Compound, Symmetry, Method, Result
Y3AgN, "Imma, no. 74", r2SCAN, R at λ = 450 nm 39 %; R at λ = 550 nm 38 %; R at λ = 633 nm 39 %; R at λ = 650 nm 40 %
NbNi4P2, "P42/mnm, no. 136", r2SCAN, formation energy from the elements -0.66 eV atom⁻¹